Computed values

## PtPr (space group Pnma, No. 62)
PBEsol results
cell volume per atom: 24 A^3/atom